Simulation summary

Mo$_2$CSi (P-6m2, no. 187) by PET-MAD-S 1.6 (machine-learned potential) (remark: without LO-TO splitting) → highest phonon wavenumber at q = 0 (without LO–TO splitting) 643 cm^-1
FeSn4 (P4/mcc), (101) surface, 6.4 Å film by r²SCAN (remark: doubtful) → vacuum work function 4.21 eV
BaZn$_2$AlGe (I4mm, no. 107), (1 0 0) surface, 8.9 Å thick layer by GGA-PBEsol → surface energy σ 0.88 J m⁻²
Rh4CoNi4 (I4/mmm), (100) surface, 7.6 Å film by r²SCAN → magnetic moment 1.02 μB/atom
LaAu$_4$AgGa$_2$ (R-3m, no. 166), (11-20) surface, 6.7 Å thick layer by r²SCAN+D4 → surface energy σ 1.03 J m⁻²
V5Pd7 (C2/m) by MEAM (force field) → cell volume per atom 14.4 Å³ per atom
UOTe (uranium oxytelluride) (P4/nmm, no. 129), Cl-on-O substitution (Cl$_\text{O}$), substituted fraction x = 1/8 by HSE (remark: doubtful: it includes the strain energy of another functional's geometry) → energy of substitution 4.53 eV
PdTe$_4$ (P-1, no. 2), neutral H interstitial (H$_\text{i}$), Pd-rich case, periodic cell with 30 atoms by OFR2 (remark: doubtful: it includes the strain energy of another functional's geometry) → defect formation energy 0.33 eV
wurtzite-stannite Cu2ZnGeS4 (Pmn21), V substituting for Zn, 1 in 4 by HSE → energy of substitution -0.43 eV
NiCuIn$_3$ (P3m1, no. 156), Zn-on-In substitution (Zn$_\text{In}$) (next to 3 Cu, 6 In and 2 Ni), substituted fraction x = 1/18 by GGA-PBEsol → density of states within about 0.4 eV of the Fermi energy 0.251 states/eV per atom
Pt4Ni4Ga, (100) film, about 8 Å thick (on the ordered crystal's own axes), with Co for the outermost Ni by GGA-PBEsol → magnetic moment 0.61 μB/atom
HgZn4STe4 (Imm2) by GGA-PBEsol → min. optical phonon freq. at Γ (imag. as negative) 29.32 cm^-1
PdAgZn$_2$ (Fm-3m, no. 225), Cu-on-Pd substitution (Cu$_\text{Pd}$), substituted fraction x = 1/8 by r²SCAN → lattice parameter a 6.156 Å, average nearest-neighbor distance at the 8-coordinate dopant site 2.627 Å, per-atom volume change ΔV/V$_0$ -0.578 %
Sr2SnO4 (P42/ncm) by r²SCAN+rVV10 → enthalpy of formation -2.72 eV atom⁻¹
In$_2$GaP$_2$Sb (Cm, no. 8) by SevenNet-l3i5 (machine-learned potential) → enthalpy of formation -0.23 eV atom⁻¹
Cd3Hg3SeTe5 (P3m1) by PET-OMat-S+D3(BJ) (machine-learned potential) → enthalpy of formation -0.22 eV atom⁻¹
VW (Pm-3m, no. 221), Zr-on-vanadium substitution (Zr$_\text{V}$), substituted fraction x = 1/16 by r²SCAN → density of states within about 0.4 eV of the Fermi energy 0.904 states/eV per atom
ordered W$_{0.4}$Mo$_{0.6}$Se$_2$, P-on-Se substitution (P$_\text{Se}$) (site 2 of 5) in a sheet, substituted fraction x = 1/20 by HISS → electron affinity χ 5.11 eV
Sr$_2$AlBiO$_6$ (I4/m, no. 87), neutral vacancy on the O sublattice (V$_\text{O}$) (6-fold site), 30-atom supercell, referenced to the pure elements by GGA-PBEsol → defect formation energy 2.64 eV
Sc5SiSe4S (C2/m) by r²SCAN → average nearest-neighbor distance around Se (CN = 4) 2.734 Å, average nearest-neighbor distance around S (CN = 4) 2.588 Å
CuGa3P2Se2 (P-4m2) by PET-OMAD-S (machine-learned potential) → polycrystalline shear modulus in the Voigt-Reuss-Hill approximation 35.99 GPa, E$_{VRH}$ 92.80 GPa, c$_{11}$ 128.7 GPa, c$_{12}$ 34.07 GPa, c$_{13}$ 57.62 GPa, c$_{33}$ 103.9 GPa
ThCr2Si2-type RbCo$_2$Se$_2$, (1 0 1) surface, 11.0 Å thick layer by GGA-PBEsol → surface energy σ 0.62 J m⁻²
Cs$_5$CuBi$_2$ (R-3m, no. 166), (11-20) surface, 12.9 Å thick layer by MACE-MPA-0 (machine-learned potential) → surface energy σ 0.13 J m⁻²
Pt$_6$Cu$_5$As (Immm, no. 71), neutral vacancy on the Pt sublattice (V$_\text{Pt}$) (next to 1 As, 7 Cu and 4 Pt), cell size N$_{atoms}$ = 36 by r²SCAN → average nearest-neighbor outward relaxation at the defect site -0.061 Å, displacement d$_{max}$ of the most displaced host atom 0.249 Å